When a neutral titanium vacancy (site 2 of 7) in triclinic Ti₁₃Co₂ (No. 2) (30-atom host supercell, Ti-rich regime) is calculated with DFT (PBEsol), the formation energy E_f is 1.19 eV. We ran hybrid DFT (HSE06) on Ga substituting for Sn (3-fold site) in SnSTe (R3m) (1 in 8) (remark: doubtful: it includes the strain energy of another functional's geometry) and found that its energy of substitution is 0.05 eV.